Computed values

When Mg18In11 in Cm is calculated with r2SCAN meta-GGA, the resistivity times mean free path along worst axis is 23.6 ×10⁻¹⁶ Ω m².
When Sc5Ru4Hg in #123 is calculated with r2SCAN meta-GGA, the permittivity at 633 nm (ε1) is 4.6 and the permittivity at 633 nm (ε2) is 12.
We ran r2SCAN meta-GGA on NiRh5Se8 in #216 and found that its unscreened plasma energy of free electrons is 2.32 eV, its lowest plasmon is 20.33 eV, its sunlight absorbed by an opaque piece is 50 %, its daylight through a 10 nm film is 26 % and its mean interband ε2 from 800 to 2500 nm is 20.
We ran r2SCAN meta-GGA on BaZnF4 in #62 and found that its elastic constant (C11) is 87.3 GPa, its elastic constant (C12) is 62.3 GPa, its elastic constant (C13) is 33.5 GPa, its elastic constant (C22) is 136 GPa, its elastic constant (C23) is 41.7 GPa and its elastic constant (C33) is 70.4 GPa.
When V4Fe3Ru in #123 is calculated with r2SCAN meta-GGA, the formation energy is -0.11 eV/atom.
When Gd2Cu2In in P4/mbm is calculated with r2SCAN meta-GGA, the states at the Fermi level is 0.48 per eV per atom.
We ran r2SCAN meta-GGA on La2Ni4AgGe3 in #115 and found that its nearest neighbours (Ni–Ge) is 2.36 Å, its nearest neighbours (Ni–Ag) is 2.50 Å and its nearest neighbours (La–Ni) is 3.19 Å.
We ran r2SCAN meta-GGA on CaRhZnGe2 in I-4m2 and found that its field gradient Vzz (Zn) is 0.87 ×10²¹ V/m², its field gradient's asymmetry (Zn) is 0.00, its quadrupole coupling size (Zn) is 2.55 MHz, its highest NQR line (Zn) is 0.766 MHz, its field gradient Vzz (Ge) is 5.14 ×10²¹ V/m² and its field gradient's asymmetry (Ge) is 0.92.
We ran r2SCAN meta-GGA on Sr2Rh3PdSb4 in #115 and found that its states at the Fermi level is 0.51 per eV per atom.
When BaZnBiAs in #139 is calculated with r²SCAN+rVV10, the shear modulus is 28.7 GPa, the Young's modulus is 71.5 GPa, the Poisson ratio is 0.24, the density is 7.19 g/cm³, the hydrostatic bulk modulus is 45.8 GPa and the universal anisotropy index is 0.35.
When Sc6CuIn2 in #189 is calculated with r2SCAN meta-GGA, the permittivity at 633 nm (ε1) is -2.3 and the permittivity at 633 nm (ε2) is 15.
We ran r2SCAN meta-GGA on TbIrSi3 in #107 and found that its states at Fermi level with spin-orbit coupling is 0.24 per eV per atom.